Task: estimate the r²SCAN result for a Zn atom (bonded to 4 O; 2.81 Å from the defect) at an O vacancy (charge +2; the missing O was bonded to 2 In and 1 Ga; nearest metals In at 2.6 Å, In at 2.6 Å, Zn at 2.8 Å, In at 2.9 Å and Ga at 3.1 Å) in melt-quenched amorphous InGaZnO4 (quench rate 270 K/ps) (remark: such values missed their lab check; a learned potential made the glass).
Answer: quadrupole coupling C_Q of ⁶⁷Zn 23.0 MHz and field-gradient asymmetry η 0.41